Relaxed structures from a DFT study of IrCp(CO)2 adsorbed on Ir(111) precovered with 5.6 NH per nm²

They can include metastable forms and reference structures, such as a clean host or a free molecule. Learned potentials proposed many of the starting structures, and made any amorphous part.

A slab (C7H14Ir151N9O2), relaxed in rev-vdW-DF2 with the first 100 atoms held:
183
Lattice="13.643 0 0 -6.8215 11.8152 0 0 0 32.5" pbc="T T F"
Ir 1.364 0.788 6
Ir 4.093 0.788 6
Ir 6.821 0.788 6
Ir 9.55 0.788 6
Ir 12.279 0.788 6
Ir 0 3.151 6
Ir 2.729 3.151 6
Ir 5.457 3.151 6
Ir 8.186 3.151 6
Ir 10.914 3.151 6
Ir -1.364 5.514 6
Ir 1.364 5.514 6
Ir 4.093 5.514 6
Ir 6.822 5.514 6
Ir 9.55 5.514 6
Ir -2.729 7.877 6
Ir 0 7.877 6
Ir 2.729 7.877 6
Ir 5.457 7.877 6
Ir 8.186 7.877 6
Ir -4.093 10.24 6
Ir -1.364 10.24 6
Ir 1.364 10.24 6
Ir 4.093 10.24 6
Ir 6.822 10.24 6
Ir 0 0 8.228
Ir 2.729 0 8.228
Ir 5.457 0 8.228
Ir 8.186 0 8.228
Ir 10.914 0 8.228
Ir -1.364 2.363 8.228
Ir 1.364 2.363 8.228
Ir 4.093 2.363 8.228
Ir 6.822 2.363 8.228
Ir 9.55 2.363 8.228
Ir -2.729 4.726 8.228
Ir 0 4.726 8.228
Ir 2.729 4.726 8.228
Ir 5.457 4.726 8.228
Ir 8.186 4.726 8.228
Ir -4.093 7.089 8.228
Ir -1.364 7.089 8.228
Ir 1.364 7.089 8.228
Ir 4.093 7.089 8.228
Ir 6.821 7.089 8.228
Ir -5.457 9.452 8.228
Ir -2.729 9.452 8.228
Ir 0 9.452 8.228
Ir 2.729 9.452 8.228
Ir 5.457 9.452 8.228
Ir 0 1.575 10.456
Ir 2.729 1.575 10.456
Ir 5.457 1.575 10.456
Ir 8.186 1.575 10.456
Ir 10.914 1.575 10.456
Ir -1.364 3.938 10.456
Ir 1.364 3.938 10.456
Ir 4.093 3.938 10.456
Ir 6.822 3.938 10.456
Ir 9.55 3.938 10.456
Ir -2.729 6.301 10.456
Ir 0 6.301 10.456
Ir 2.729 6.301 10.456
Ir 5.457 6.301 10.456
Ir 8.186 6.301 10.456
Ir -4.093 8.665 10.456
Ir -1.364 8.665 10.456
Ir 1.364 8.665 10.456
Ir 4.093 8.665 10.456
Ir 6.821 8.665 10.456
Ir -5.457 11.027 10.456
Ir -2.729 11.027 10.456
Ir 0 11.027 10.456
Ir 2.729 11.027 10.456
Ir 5.457 11.027 10.456
Ir 1.364 0.788 12.684
Ir 4.093 0.788 12.684
Ir 6.821 0.788 12.684
Ir 9.55 0.788 12.684
Ir 12.279 0.788 12.684
Ir 0 3.151 12.684
Ir 2.729 3.151 12.684
Ir 5.457 3.151 12.684
Ir 8.186 3.151 12.684
Ir 10.914 3.151 12.684
Ir -1.364 5.514 12.684
Ir 1.364 5.514 12.684
Ir 4.093 5.514 12.684
Ir 6.822 5.514 12.684
Ir 9.55 5.514 12.684
Ir -2.729 7.877 12.684
Ir 0 7.877 12.684
Ir 2.729 7.877 12.684
Ir 5.457 7.877 12.684
Ir 8.186 7.877 12.684
Ir -4.093 10.24 12.684
Ir -1.364 10.24 12.684
Ir 1.364 10.24 12.684
Ir 4.093 10.24 12.684
Ir 6.822 10.24 12.684
Ir 5.465 0 14.899
Ir 8.197 0.007 14.915
Ir 10.902 0.008 14.915
Ir -1.364 2.37 14.92
Ir 1.373 2.373 14.914
Ir 4.079 2.367 14.915
Ir 6.812 2.366 14.905
Ir 9.547 2.362 14.883
Ir -0.005 4.726 14.873
Ir 2.733 4.735 14.905
Ir 5.451 4.732 14.916
Ir 8.191 4.733 14.914
Ir 10.911 4.724 14.94
Ir -1.357 7.088 14.899
Ir 1.39 7.081 14.945
Ir 4.095 7.092 14.923
Ir 6.799 7.075 14.927
Ir 9.548 7.085 14.877
Ir 2.724 9.448 14.879
Ir 5.463 9.449 14.889
Ir -5.442 9.463 14.904
Ir -2.74 9.457 14.91
Ir -0.006 9.452 14.896
Ir -4.091 11.814 14.877
Ir 6.813 11.813 14.895
Ir 0.007 1.56 17.099
Ir 5.445 1.597 17.107
Ir 8.144 1.593 17.15
Ir 10.941 1.589 17.141
Ir 1.365 3.972 17.117
Ir 4.096 3.978 17.079
Ir 6.812 3.964 17.101
Ir -2.739 6.342 17.135
Ir 0.014 6.339 17.11
Ir -1.387 8.693 17.104
Ir 1.299 8.674 17.12
Ir 4.125 8.704 17.104
Ir 6.854 8.706 17.089
Ir -5.485 11.048 17.137
Ir -2.686 11.04 17.14
Ir 5.439 11.043 17.103
Ir 0.017 11.056 17.113
Ir -1.353 3.985 17.204
Ir 8.172 6.32 17.151
Ir 2.725 1.666 17.285
Ir 9.534 4.039 17.298
Ir 5.467 6.343 17.319
Ir 2.697 6.392 17.325
Ir -4.081 8.792 17.298
Ir 2.731 11.14 17.314
N 1.286 0.779 18.436
N 4.164 0.775 18.425
N 10.942 3.125 18.439
N 8.09 3.157 18.438
N 0.06 4.801 18.423
N -2.657 7.885 18.437
N 8.134 7.899 18.41
N 1.29 10.217 18.423
N 4.17 10.23 18.434
C 2.655 6.785 19.235
C 5.472 6.753 19.241
H 4.178 0.715 19.448
H 0.063 4.834 19.449
Ir 4.066 5.282 19.433
H 7.99 7.903 19.426
H 1.265 10.16 19.446
H 1.247 0.734 19.459
H 8.081 3.148 19.462
H 10.971 3.114 19.464
H -2.622 7.897 19.46
H 4.225 10.187 19.457
H 5.357 2.585 19.941
H 2.645 2.66 20.022
O 2.139 7.445 20.086
O 5.974 7.413 20.106
C 3.32 3.345 20.53
C 4.749 3.308 20.48
C 5.243 4.452 21.186
C 2.938 4.517 21.256
H 6.288 4.727 21.307
H 1.921 4.851 21.448
C 4.124 5.195 21.687
H 4.168 6.125 22.246

A slab (C7H14Ir151N9O2), relaxed in rev-vdW-DF2 with the first 100 atoms held:
183
Lattice="13.643 0 0 -6.8215 11.8152 0 0 0 32.5" pbc="T T F"
Ir 1.364 0.788 6
Ir 4.093 0.788 6
Ir 6.821 0.788 6
Ir 9.55 0.788 6
Ir 12.279 0.788 6
Ir 0 3.151 6
Ir 2.729 3.151 6
Ir 5.457 3.151 6
Ir 8.186 3.151 6
Ir 10.914 3.151 6
Ir -1.364 5.514 6
Ir 1.364 5.514 6
Ir 4.093 5.514 6
Ir 6.822 5.514 6
Ir 9.55 5.514 6
Ir -2.729 7.877 6
Ir 0 7.877 6
Ir 2.729 7.877 6
Ir 5.457 7.877 6
Ir 8.186 7.877 6
Ir -4.093 10.24 6
Ir -1.364 10.24 6
Ir 1.364 10.24 6
Ir 4.093 10.24 6
Ir 6.822 10.24 6
Ir 0 0 8.228
Ir 2.729 0 8.228
Ir 5.457 0 8.228
Ir 8.186 0 8.228
Ir 10.914 0 8.228
Ir -1.364 2.363 8.228
Ir 1.364 2.363 8.228
Ir 4.093 2.363 8.228
Ir 6.822 2.363 8.228
Ir 9.55 2.363 8.228
Ir -2.729 4.726 8.228
Ir 0 4.726 8.228
Ir 2.729 4.726 8.228
Ir 5.457 4.726 8.228
Ir 8.186 4.726 8.228
Ir -4.093 7.089 8.228
Ir -1.364 7.089 8.228
Ir 1.364 7.089 8.228
Ir 4.093 7.089 8.228
Ir 6.821 7.089 8.228
Ir -5.457 9.452 8.228
Ir -2.729 9.452 8.228
Ir 0 9.452 8.228
Ir 2.729 9.452 8.228
Ir 5.457 9.452 8.228
Ir 0 1.575 10.456
Ir 2.729 1.575 10.456
Ir 5.457 1.575 10.456
Ir 8.186 1.575 10.456
Ir 10.914 1.575 10.456
Ir -1.364 3.938 10.456
Ir 1.364 3.938 10.456
Ir 4.093 3.938 10.456
Ir 6.822 3.938 10.456
Ir 9.55 3.938 10.456
Ir -2.729 6.301 10.456
Ir 0 6.301 10.456
Ir 2.729 6.301 10.456
Ir 5.457 6.301 10.456
Ir 8.186 6.301 10.456
Ir -4.093 8.665 10.456
Ir -1.364 8.665 10.456
Ir 1.364 8.665 10.456
Ir 4.093 8.665 10.456
Ir 6.821 8.665 10.456
Ir -5.457 11.027 10.456
Ir -2.729 11.027 10.456
Ir 0 11.027 10.456
Ir 2.729 11.027 10.456
Ir 5.457 11.027 10.456
Ir 1.364 0.788 12.684
Ir 4.093 0.788 12.684
Ir 6.821 0.788 12.684
Ir 9.55 0.788 12.684
Ir 12.279 0.788 12.684
Ir 0 3.151 12.684
Ir 2.729 3.151 12.684
Ir 5.457 3.151 12.684
Ir 8.186 3.151 12.684
Ir 10.914 3.151 12.684
Ir -1.364 5.514 12.684
Ir 1.364 5.514 12.684
Ir 4.093 5.514 12.684
Ir 6.822 5.514 12.684
Ir 9.55 5.514 12.684
Ir -2.729 7.877 12.684
Ir 0 7.877 12.684
Ir 2.729 7.877 12.684
Ir 5.457 7.877 12.684
Ir 8.186 7.877 12.684
Ir -4.093 10.24 12.684
Ir -1.364 10.24 12.684
Ir 1.364 10.24 12.684
Ir 4.093 10.24 12.684
Ir 6.822 10.24 12.684
Ir 2.727 0.002 14.843
Ir 0.005 4.726 14.849
Ir 10.919 0.009 14.89
Ir -1.364 2.368 14.859
Ir 1.36 2.369 14.925
Ir 4.093 2.356 14.919
Ir 6.823 2.376 14.888
Ir 9.548 2.379 14.922
Ir 2.735 4.728 14.902
Ir 5.456 4.731 14.91
Ir 8.183 4.739 14.869
Ir -4.092 7.085 14.888
Ir -1.359 7.091 14.908
Ir 1.391 7.078 14.948
Ir 4.092 7.088 14.915
Ir 6.805 7.073 14.938
Ir 2.728 9.447 14.893
Ir 5.465 9.445 14.891
Ir -5.444 9.463 14.911
Ir -2.729 9.45 14.948
Ir -0.006 9.459 14.882
Ir -1.36 11.811 14.924
Ir 1.368 11.813 14.905
Ir 6.82 11.81 14.919
Ir -2.707 4.716 14.972
Ir 8.225 1.542 17.136
Ir -0.023 1.564 17.127
Ir 2.731 1.635 17.136
Ir 5.473 1.632 17.138
Ir 10.881 1.603 17.127
Ir 1.395 3.93 17.148
Ir 4.096 3.922 17.076
Ir 6.809 3.957 17.126
Ir 9.522 3.95 17.113
Ir -2.713 6.308 17.137
Ir 0.018 6.264 17.085
Ir 1.344 8.687 17.073
Ir 4.103 8.694 17.096
Ir 6.835 8.679 17.101
Ir 2.794 11.044 17.142
Ir 5.496 10.999 17.147
Ir -5.481 11.079 17.138
Ir -2.78 11.074 17.12
Ir 8.164 6.29 17.228
Ir -1.346 8.702 17.22
Ir -0.002 11.043 17.23
Ir -1.432 3.989 17.322
Ir 5.432 6.318 17.343
Ir 2.694 6.372 17.323
Ir -4.089 8.703 17.273
N 2.703 0.065 18.408
N 6.827 0.868 18.431
N 12.256 2.274 18.422
N 8.177 4.657 18.442
N 0.081 4.771 18.43
N -2.684 7.834 18.448
N 8.108 7.924 18.435
N 4.124 10.231 18.427
N 0.092 9.425 18.455
C 2.652 6.765 19.242
C 5.484 6.587 19.284
H 2.678 0.059 19.433
H 12.249 2.231 19.446
Ir 3.976 5.21 19.438
H 6.855 0.854 19.456
H 8.188 4.656 19.468
H 0.117 4.817 19.454
H -2.68 7.847 19.473
H 7.974 7.904 19.452
H 0.144 9.37 19.479
H 4.115 10.19 19.451
H 4.572 2.178 19.722
H 2.024 2.934 20.116
O 2.134 7.456 20.07
O 6.073 7.143 20.17
C 4.248 3.015 20.337
C 2.898 3.416 20.549
H 6.185 3.947 20.993
C 5.098 3.969 20.981
C 2.913 4.607 21.353
C 4.269 4.939 21.647
H 2.045 5.176 21.676
H 4.616 5.79 22.227

A slab (C7H14Ir151N9O2), relaxed in rev-vdW-DF2 with the first 100 atoms held:
183
Lattice="13.643 0 0 -6.8215 11.8152 0 0 0 32.5" pbc="T T F"
Ir 1.364 0.788 6
Ir 4.093 0.788 6
Ir 6.821 0.788 6
Ir 9.55 0.788 6
Ir 12.279 0.788 6
Ir 0 3.151 6
Ir 2.729 3.151 6
Ir 5.457 3.151 6
Ir 8.186 3.151 6
Ir 10.914 3.151 6
Ir -1.364 5.514 6
Ir 1.364 5.514 6
Ir 4.093 5.514 6
Ir 6.822 5.514 6
Ir 9.55 5.514 6
Ir -2.729 7.877 6
Ir 0 7.877 6
Ir 2.729 7.877 6
Ir 5.457 7.877 6
Ir 8.186 7.877 6
Ir -4.093 10.24 6
Ir -1.364 10.24 6
Ir 1.364 10.24 6
Ir 4.093 10.24 6
Ir 6.822 10.24 6
Ir 0 0 8.228
Ir 2.729 0 8.228
Ir 5.457 0 8.228
Ir 8.186 0 8.228
Ir 10.914 0 8.228
Ir -1.364 2.363 8.228
Ir 1.364 2.363 8.228
Ir 4.093 2.363 8.228
Ir 6.822 2.363 8.228
Ir 9.55 2.363 8.228
Ir -2.729 4.726 8.228
Ir 0 4.726 8.228
Ir 2.729 4.726 8.228
Ir 5.457 4.726 8.228
Ir 8.186 4.726 8.228
Ir -4.093 7.089 8.228
Ir -1.364 7.089 8.228
Ir 1.364 7.089 8.228
Ir 4.093 7.089 8.228
Ir 6.821 7.089 8.228
Ir -5.457 9.452 8.228
Ir -2.729 9.452 8.228
Ir 0 9.452 8.228
Ir 2.729 9.452 8.228
Ir 5.457 9.452 8.228
Ir 0 1.575 10.456
Ir 2.729 1.575 10.456
Ir 5.457 1.575 10.456
Ir 8.186 1.575 10.456
Ir 10.914 1.575 10.456
Ir -1.364 3.938 10.456
Ir 1.364 3.938 10.456
Ir 4.093 3.938 10.456
Ir 6.822 3.938 10.456
Ir 9.55 3.938 10.456
Ir -2.729 6.301 10.456
Ir 0 6.301 10.456
Ir 2.729 6.301 10.456
Ir 5.457 6.301 10.456
Ir 8.186 6.301 10.456
Ir -4.093 8.665 10.456
Ir -1.364 8.665 10.456
Ir 1.364 8.665 10.456
Ir 4.093 8.665 10.456
Ir 6.821 8.665 10.456
Ir -5.457 11.027 10.456
Ir -2.729 11.027 10.456
Ir 0 11.027 10.456
Ir 2.729 11.027 10.456
Ir 5.457 11.027 10.456
Ir 1.364 0.788 12.684
Ir 4.093 0.788 12.684
Ir 6.821 0.788 12.684
Ir 9.55 0.788 12.684
Ir 12.279 0.788 12.684
Ir 0 3.151 12.684
Ir 2.729 3.151 12.684
Ir 5.457 3.151 12.684
Ir 8.186 3.151 12.684
Ir 10.914 3.151 12.684
Ir -1.364 5.514 12.684
Ir 1.364 5.514 12.684
Ir 4.093 5.514 12.684
Ir 6.822 5.514 12.684
Ir 9.55 5.514 12.684
Ir -2.729 7.877 12.684
Ir 0 7.877 12.684
Ir 2.729 7.877 12.684
Ir 5.457 7.877 12.684
Ir 8.186 7.877 12.684
Ir -4.093 10.24 12.684
Ir -1.364 10.24 12.684
Ir 1.364 10.24 12.684
Ir 4.093 10.24 12.684
Ir 6.822 10.24 12.684
Ir 2.727 0 14.877
Ir 8.197 0.004 14.915
Ir 10.9 0 14.899
Ir -1.361 2.376 14.924
Ir 1.36 2.363 14.938
Ir 4.08 2.37 14.919
Ir 6.817 2.368 14.903
Ir 9.553 2.37 14.905
Ir -2.723 4.732 14.915
Ir 0.002 4.73 14.854
Ir 2.728 4.731 14.911
Ir 5.453 4.732 14.91
Ir 8.184 4.739 14.894
Ir -1.359 7.089 14.893
Ir 1.392 7.076 14.948
Ir 4.094 7.088 14.925
Ir 6.799 7.078 14.925
Ir 9.549 7.088 14.877
Ir 2.724 9.447 14.878
Ir -5.447 9.465 14.909
Ir -2.741 9.457 14.911
Ir -0.008 9.451 14.89
Ir 5.461 9.459 14.909
Ir -1.356 11.813 14.895
Ir 6.811 11.81 14.904
Ir 5.468 1.594 17.105
Ir 8.184 1.602 17.138
Ir 10.891 1.611 17.126
Ir -1.392 3.991 17.134
Ir 1.356 3.968 17.127
Ir 4.102 3.981 17.074
Ir 6.828 3.958 17.127
Ir 9.572 3.989 17.142
Ir 0.01 6.343 17.13
Ir -1.392 8.673 17.098
Ir 1.285 8.662 17.114
Ir 4.121 8.679 17.079
Ir 6.853 8.696 17.087
Ir -5.455 11.032 17.143
Ir -2.678 11.036 17.136
Ir 0.004 11.056 17.11
Ir -0.006 1.628 17.23
Ir -2.748 6.287 17.155
Ir 8.176 6.311 17.152
Ir 5.466 10.998 17.248
Ir 2.755 1.662 17.266
Ir 5.473 6.322 17.323
Ir 2.689 6.387 17.333
Ir -4.08 8.774 17.29
Ir 2.679 11.084 17.305
N 1.373 0.766 18.423
N 4.188 0.776 18.422
N 12.209 0.855 18.421
N 8.201 3.186 18.41
N -0.013 4.768 18.395
N -2.662 7.852 18.423
N 8.136 7.888 18.409
N 4.085 10.149 18.445
N 1.241 10.192 18.435
C 5.47 6.75 19.241
C 2.663 6.786 19.243
H 1.341 0.735 19.449
H 4.198 0.724 19.445
H 12.196 0.848 19.446
H 8.224 3.182 19.433
H -0.029 4.795 19.419
Ir 4.065 5.278 19.436
H -2.625 7.863 19.446
H 8 7.883 19.426
H 1.223 10.144 19.458
H 4.11 10.081 19.469
H 2.698 2.622 19.988
H 5.412 2.61 19.961
O 5.964 7.421 20.102
O 2.158 7.457 20.093
C 3.346 3.319 20.512
C 4.777 3.317 20.491
C 2.921 4.48 21.23
C 5.228 4.47 21.209
H 1.892 4.787 21.403
H 6.263 4.77 21.351
C 4.083 5.185 21.688
H 4.092 6.113 22.252

A slab (C7H14Ir151N9O2), relaxed in rev-vdW-DF2 with the first 100 atoms held:
183
Lattice="13.643 0 0 -6.8215 11.8152 0 0 0 32.5" pbc="T T F"
Ir 1.364 0.788 6
Ir 4.093 0.788 6
Ir 6.821 0.788 6
Ir 9.55 0.788 6
Ir 12.279 0.788 6
Ir 0 3.151 6
Ir 2.729 3.151 6
Ir 5.457 3.151 6
Ir 8.186 3.151 6
Ir 10.914 3.151 6
Ir -1.364 5.514 6
Ir 1.364 5.514 6
Ir 4.093 5.514 6
Ir 6.822 5.514 6
Ir 9.55 5.514 6
Ir -2.729 7.877 6
Ir 0 7.877 6
Ir 2.729 7.877 6
Ir 5.457 7.877 6
Ir 8.186 7.877 6
Ir -4.093 10.24 6
Ir -1.364 10.24 6
Ir 1.364 10.24 6
Ir 4.093 10.24 6
Ir 6.822 10.24 6
Ir 0 0 8.228
Ir 2.729 0 8.228
Ir 5.457 0 8.228
Ir 8.186 0 8.228
Ir 10.914 0 8.228
Ir -1.364 2.363 8.228
Ir 1.364 2.363 8.228
Ir 4.093 2.363 8.228
Ir 6.822 2.363 8.228
Ir 9.55 2.363 8.228
Ir -2.729 4.726 8.228
Ir 0 4.726 8.228
Ir 2.729 4.726 8.228
Ir 5.457 4.726 8.228
Ir 8.186 4.726 8.228
Ir -4.093 7.089 8.228
Ir -1.364 7.089 8.228
Ir 1.364 7.089 8.228
Ir 4.093 7.089 8.228
Ir 6.821 7.089 8.228
Ir -5.457 9.452 8.228
Ir -2.729 9.452 8.228
Ir 0 9.452 8.228
Ir 2.729 9.452 8.228
Ir 5.457 9.452 8.228
Ir 0 1.575 10.456
Ir 2.729 1.575 10.456
Ir 5.457 1.575 10.456
Ir 8.186 1.575 10.456
Ir 10.914 1.575 10.456
Ir -1.364 3.938 10.456
Ir 1.364 3.938 10.456
Ir 4.093 3.938 10.456
Ir 6.822 3.938 10.456
Ir 9.55 3.938 10.456
Ir -2.729 6.301 10.456
Ir 0 6.301 10.456
Ir 2.729 6.301 10.456
Ir 5.457 6.301 10.456
Ir 8.186 6.301 10.456
Ir -4.093 8.665 10.456
Ir -1.364 8.665 10.456
Ir 1.364 8.665 10.456
Ir 4.093 8.665 10.456
Ir 6.821 8.665 10.456
Ir -5.457 11.027 10.456
Ir -2.729 11.027 10.456
Ir 0 11.027 10.456
Ir 2.729 11.027 10.456
Ir 5.457 11.027 10.456
Ir 1.364 0.788 12.684
Ir 4.093 0.788 12.684
Ir 6.821 0.788 12.684
Ir 9.55 0.788 12.684
Ir 12.279 0.788 12.684
Ir 0 3.151 12.684
Ir 2.729 3.151 12.684
Ir 5.457 3.151 12.684
Ir 8.186 3.151 12.684
Ir 10.914 3.151 12.684
Ir -1.364 5.514 12.684
Ir 1.364 5.514 12.684
Ir 4.093 5.514 12.684
Ir 6.822 5.514 12.684
Ir 9.55 5.514 12.684
Ir -2.729 7.877 12.684
Ir 0 7.877 12.684
Ir 2.729 7.877 12.684
Ir 5.457 7.877 12.684
Ir 8.186 7.877 12.684
Ir -4.093 10.24 12.684
Ir -1.364 10.24 12.684
Ir 1.364 10.24 12.684
Ir 4.093 10.24 12.684
Ir 6.822 10.24 12.684
Ir 2.726 0.003 14.844
Ir 8.183 0.008 14.935
Ir 10.91 0.01 14.894
Ir 13.634 0.001 14.912
Ir -1.367 2.367 14.861
Ir 1.359 2.368 14.926
Ir 4.097 2.357 14.919
Ir 6.816 2.375 14.874
Ir 9.539 2.369 14.943
Ir -2.717 4.71 14.941
Ir 0.004 4.727 14.854
Ir 2.739 4.728 14.9
Ir 5.457 4.731 14.919
Ir 8.181 4.737 14.895
Ir -4.088 7.094 14.872
Ir -1.363 7.088 14.925
Ir 1.386 7.077 14.945
Ir 4.097 7.086 14.919
Ir 2.723 9.45 14.894
Ir 5.462 9.442 14.886
Ir -5.455 9.464 14.889
Ir -2.73 9.45 14.921
Ir -0.002 9.46 14.865
Ir -1.365 11.811 14.91
Ir 6.808 7.065 14.963
Ir -0.007 1.549 17.124
Ir 2.741 1.626 17.135
Ir 5.432 1.594 17.135
Ir 10.925 1.585 17.111
Ir 1.411 3.931 17.148
Ir 4.111 3.919 17.076
Ir 6.794 3.963 17.146
Ir -2.694 6.324 17.137
Ir -0.006 6.292 17.09
Ir -1.415 8.649 17.132
Ir 1.339 8.672 17.088
Ir 4.091 8.694 17.097
Ir 6.847 8.695 17.109
Ir -2.775 11.021 17.121
Ir 2.782 11.039 17.139
Ir 5.502 10.986 17.149
Ir -5.485 11.071 17.131
Ir 9.575 3.948 17.23
Ir -4.062 8.7 17.158
Ir -0.01 11.003 17.194
Ir 8.227 1.52 17.286
Ir -1.368 3.948 17.272
Ir 5.479 6.314 17.33
Ir 8.159 6.336 17.265
Ir 2.703 6.364 17.313
N 2.712 0.037 18.393
N 6.733 0.774 18.436
N 12.28 2.262 18.428
N 8.141 3.179 18.423
N 0.093 4.784 18.416
N 9.629 5.568 18.436
N 8.189 8.009 18.423
N -0.019 9.36 18.405
N 4.122 10.231 18.426
C 2.656 6.762 19.23
C 5.483 6.646 19.271
H 2.699 0.019 19.418
H 8.171 3.198 19.448
H 0.106 4.821 19.441
Ir 4.014 5.233 19.431
H 8.057 7.995 19.441
H 0.021 9.304 19.428
H 4.127 10.178 19.449
H 6.747 0.725 19.461
H 12.29 2.244 19.453
H 9.646 5.57 19.461
H 4.844 2.284 19.779
H 2.226 2.806 20.056
O 6.042 7.245 20.144
O 2.13 7.442 20.061
C 4.424 3.092 20.375
C 3.033 3.366 20.524
C 5.154 4.125 21.046
H 6.236 4.213 21.105
C 2.904 4.563 21.304
H 1.974 5.055 21.579
C 4.21 5.024 21.656
H 4.45 5.908 22.24

A slab (C7H14Ir151N9O2), relaxed in rev-vdW-DF2 with the first 100 atoms held:
183
Lattice="13.643 0 0 -6.8215 11.8152 0 0 0 32.5" pbc="T T F"
Ir 1.364 0.788 6
Ir 4.093 0.788 6
Ir 6.821 0.788 6
Ir 9.55 0.788 6
Ir 12.279 0.788 6
Ir 0 3.151 6
Ir 2.729 3.151 6
Ir 5.457 3.151 6
Ir 8.186 3.151 6
Ir 10.914 3.151 6
Ir -1.364 5.514 6
Ir 1.364 5.514 6
Ir 4.093 5.514 6
Ir 6.822 5.514 6
Ir 9.55 5.514 6
Ir -2.729 7.877 6
Ir 0 7.877 6
Ir 2.729 7.877 6
Ir 5.457 7.877 6
Ir 8.186 7.877 6
Ir -4.093 10.24 6
Ir -1.364 10.24 6
Ir 1.364 10.24 6
Ir 4.093 10.24 6
Ir 6.822 10.24 6
Ir 0 0 8.228
Ir 2.729 0 8.228
Ir 5.457 0 8.228
Ir 8.186 0 8.228
Ir 10.914 0 8.228
Ir -1.364 2.363 8.228
Ir 1.364 2.363 8.228
Ir 4.093 2.363 8.228
Ir 6.822 2.363 8.228
Ir 9.55 2.363 8.228
Ir -2.729 4.726 8.228
Ir 0 4.726 8.228
Ir 2.729 4.726 8.228
Ir 5.457 4.726 8.228
Ir 8.186 4.726 8.228
Ir -4.093 7.089 8.228
Ir -1.364 7.089 8.228
Ir 1.364 7.089 8.228
Ir 4.093 7.089 8.228
Ir 6.821 7.089 8.228
Ir -5.457 9.452 8.228
Ir -2.729 9.452 8.228
Ir 0 9.452 8.228
Ir 2.729 9.452 8.228
Ir 5.457 9.452 8.228
Ir 0 1.575 10.456
Ir 2.729 1.575 10.456
Ir 5.457 1.575 10.456
Ir 8.186 1.575 10.456
Ir 10.914 1.575 10.456
Ir -1.364 3.938 10.456
Ir 1.364 3.938 10.456
Ir 4.093 3.938 10.456
Ir 6.822 3.938 10.456
Ir 9.55 3.938 10.456
Ir -2.729 6.301 10.456
Ir 0 6.301 10.456
Ir 2.729 6.301 10.456
Ir 5.457 6.301 10.456
Ir 8.186 6.301 10.456
Ir -4.093 8.665 10.456
Ir -1.364 8.665 10.456
Ir 1.364 8.665 10.456
Ir 4.093 8.665 10.456
Ir 6.821 8.665 10.456
Ir -5.457 11.027 10.456
Ir -2.729 11.027 10.456
Ir 0 11.027 10.456
Ir 2.729 11.027 10.456
Ir 5.457 11.027 10.456
Ir 1.364 0.788 12.684
Ir 4.093 0.788 12.684
Ir 6.821 0.788 12.684
Ir 9.55 0.788 12.684
Ir 12.279 0.788 12.684
Ir 0 3.151 12.684
Ir 2.729 3.151 12.684
Ir 5.457 3.151 12.684
Ir 8.186 3.151 12.684
Ir 10.914 3.151 12.684
Ir -1.364 5.514 12.684
Ir 1.364 5.514 12.684
Ir 4.093 5.514 12.684
Ir 6.822 5.514 12.684
Ir 9.55 5.514 12.684
Ir -2.729 7.877 12.684
Ir 0 7.877 12.684
Ir 2.729 7.877 12.684
Ir 5.457 7.877 12.684
Ir 8.186 7.877 12.684
Ir -4.093 10.24 12.684
Ir -1.364 10.24 12.684
Ir 1.364 10.24 12.684
Ir 4.093 10.24 12.684
Ir 6.822 10.24 12.684
Ir 13.639 0 14.846
Ir 2.734 0 14.918
Ir 8.186 0.008 14.894
Ir 1.366 2.36 14.928
Ir 4.091 2.372 14.892
Ir 6.814 2.361 14.922
Ir 9.549 2.367 14.872
Ir 12.281 2.354 14.932
Ir -0.002 4.727 14.857
Ir 2.725 4.736 14.925
Ir 5.454 4.724 14.853
Ir 8.184 4.718 14.925
Ir 10.916 4.717 14.912
Ir -4.092 7.096 14.889
Ir -1.368 7.083 14.925
Ir 1.354 7.095 14.919
Ir 4.103 7.086 14.894
Ir 6.828 7.073 14.901
Ir -0.001 9.438 14.927
Ir -5.455 9.453 14.907
Ir -2.725 9.456 14.878
Ir 2.733 9.455 14.883
Ir 5.458 9.453 14.916
Ir -1.359 11.807 14.917
Ir 4.089 11.813 14.928
Ir 0 1.565 17.133
Ir 8.151 1.603 17.132
Ir 10.896 1.575 17.12
Ir -1.316 3.912 17.128
Ir 6.77 3.91 17.127
Ir -2.732 6.293 17.139
Ir -0.035 6.31 17.149
Ir 2.731 6.311 17.117
Ir 5.499 6.309 17.149
Ir -1.376 8.624 17.138
Ir 6.826 8.615 17.062
Ir -5.498 11.001 17.127
Ir 0.045 11.035 17.12
Ir 5.501 1.538 17.162
Ir 2.742 1.606 17.156
Ir 1.419 3.908 17.158
Ir 9.552 3.938 17.232
Ir 4.06 3.975 17.157
Ir 8.19 6.339 17.161
Ir -4.134 8.699 17.15
Ir 4.158 8.653 17.164
Ir -2.738 11.022 17.212
Ir 2.759 11.027 17.164
Ir 5.403 11 17.151
Ir 1.32 8.633 17.306
N 4.097 0.837 18.433
N 9.538 2.288 18.431
N 0.04 4.72 18.39
N 5.45 4.734 18.408
N 9.545 5.575 18.437
N 2.813 7.827 18.431
N -2.725 9.382 18.423
N 1.369 10.319 18.446
N 6.793 11.797 18.373
H 0.051 4.693 19.415
H 5.447 4.734 19.432
H -2.737 9.4 19.448
H 6.803 11.746 19.411
H 4.086 0.808 19.456
H 9.541 2.264 19.456
H 9.551 5.582 19.461
H 2.835 7.803 19.456
H 1.339 10.34 19.47
H 6.489 8.45 19.904
H 4.502 10.243 19.98
C 6.076 8.895 20.812
C 5.017 9.839 20.852
O -3.781 10.993 21.081
C -4.919 10.94 21.317
Ir 6.922 10.835 21.716
C 0.076 0.851 22.003
O 0.046 1.997 22.181
C 6.501 8.637 22.168
C 4.816 10.198 22.232
H 7.29 7.95 22.462
H 4.078 10.906 22.6
C 5.696 9.41 23.052
H 5.758 9.429 24.135
